| compound | space group | case | method | remark | result |
|---|---|---|---|---|---|
| CaCd3 | Pm-3m | neutral Cd vacancy, 32-atom cell | PBEsol | - | near-Fermi-level density of states (DOS, window half-width ≈ 0.4 eV) 0.514 states/eV per atom |
| 1T-titanium diselenide | - | neutral native Se interstitial, supercell of 27 atoms | r2SCAN+D3(BJ)-ATM | - | near-Fermi-level density of states (DOS, window half-width ≈ 0.4 eV) 0.354 states/eV per atom |
| tetragonal RuCoAl2 | P4/mmm | - | PBEsol | - | near-Fermi-level density of states (DOS, window half-width ≈ 0.4 eV) 0.622 states/eV per atom |
| orthorhombic Zr2WMoAl12 | Pmmm | - | PBEsol | - | near-Fermi-level density of states (DOS, window half-width ≈ 0.4 eV) 0.349 states/eV per atom |
| orthorhombic HfTaMoNb2C5 | Imm2 | - | LAK | - | near-Fermi-level density of states (DOS, window half-width ≈ 0.4 eV) 0.351 states/eV per atom |
| cubic HfSc3N4 | Pm-3m | O replacing N (next to 2 Hf and 4 Sc), substitution level 1/16 | r2SCAN | - | near-Fermi-level density of states (DOS, window half-width ≈ 0.4 eV) 0.149 states/eV per atom |
| tetragonal Ag6InSn | P4/mmm | - | PBEsol | - | near-Fermi-level density of states (DOS, window half-width ≈ 0.4 eV) 0.284 states/eV per atom |
| eta2-AlCu | - | Ga replacing Al (next to 3 Al and 8 Cu), 6.67% Ga-doped | LDA | - | near-Fermi-level density of states (DOS, window half-width ≈ 0.4 eV) 0.204 states/eV per atom |
| Ti2InN | P63/mmc | - | LDA | - | near-Fermi-level density of states (DOS, window half-width ≈ 0.4 eV) 0.520 states/eV per atom |
| Hf3SnSe8 | P-3m1 | neutral Se vacancy (next to 3 Hf), 36-atom cell | r2SCAN+D3(BJ) | - | near-Fermi-level density of states (DOS, window half-width ≈ 0.4 eV) 0.122 states/eV per atom |
| NbSe2 | - | neutral Se vacancy in a sheet, 36-atom cell | GFN1-xTB (tight binding) | - | near-Fermi-level density of states (DOS, window half-width ≈ 0.4 eV) 0.957 states/eV per atom |
| cubic CrCo2Al | Fm-3m | - | PBEsol | - | near-Fermi-level density of states (DOS, window half-width ≈ 0.4 eV) 0.901 states/eV per atom; spin polarization P close to the Fermi level 86.19 %; maximum spin magnetic moment on a single atom 1.494 Bohr magnetons |
| orthorhombic SbVTe4 | Pmn21 | - | PBE | - | near-Fermi-level density of states (DOS, window half-width ≈ 0.4 eV) 0.694 states/eV per atom |
| B2 CoAl | Pm-3m | Ga substituting for Al, 1 in 16 | LAK | doubtful | near-Fermi-level density of states (DOS, window half-width ≈ 0.4 eV) 0.334 states/eV per atom |
| trigonal ScTiN2 | P3m1 | S replacing N (site 1 of 6), 16.7% S-doped | PBE | - | near-Fermi-level density of states (DOS, window half-width ≈ 0.4 eV) 0.320 states/eV per atom |
| hexagonal Hf3As2S3 | P-62m | neutral As-on-S antisite, supercell of 24 atoms | PBE | - | near-Fermi-level density of states (DOS, window half-width ≈ 0.4 eV) 0.232 states/eV per atom |
| hexagonal Fe3Pt3Sb2As | P-6 | - | PBEsol | - | near-Fermi-level density of states (DOS, window half-width ≈ 0.4 eV) 1.087 states/eV per atom; spin polarization P close to the Fermi level -59.29 %; maximum spin magnetic moment on a single atom 2.603 Bohr magnetons |
| monoclinic TaMo3S6Se2 | Pm | - | GFN1-xTB (tight binding) | - | near-Fermi-level density of states (DOS, window half-width ≈ 0.4 eV) 0.303 states/eV per atom |
| hexagonal KCo2In9 | P6/mmm | neutral vacancy on the In sublattice (2-fold site), supercell of 24 atoms | PBEsol | - | near-Fermi-level density of states (DOS, window half-width ≈ 0.4 eV) 0.569 states/eV per atom |
| monoclinic PdPtTe2 | P21/m | - | PBEsol | - | near-Fermi-level density of states (DOS, window half-width ≈ 0.4 eV) 0.486 states/eV per atom |
| trigonal Hf2TiC3 | P-3m1 | Nb replacing Ti, substitution level 1/4 | PBE | - | near-Fermi-level density of states (DOS, window half-width ≈ 0.4 eV) 0.177 states/eV per atom |
| rhombohedral MgNi4O5 | R-3m | neutral vacancy on the O sublattice (site 2 of 3), supercell of 40 atoms | PBEsol | - | near-Fermi-level density of states (DOS, window half-width ≈ 0.4 eV) 0.689 states/eV per atom; spin polarization P close to the Fermi level -28.27 %; total magnetic moment per cell 22.16 Bohr magnetons; maximum spin magnetic moment on a single atom 1.403 Bohr magnetons |
| orthorhombic BaCaAl4 | Pmmm | - | r2SCAN | - | near-Fermi-level density of states (DOS, window half-width ≈ 0.4 eV) 0.562 states/eV per atom |
| monoclinic Hf4Se5Te3 | Cm | P replacing Se (site 3 of 5), 20% P-doped | optB86b-vdW | - | near-Fermi-level density of states (DOS, window half-width ≈ 0.4 eV) 0.297 states/eV per atom |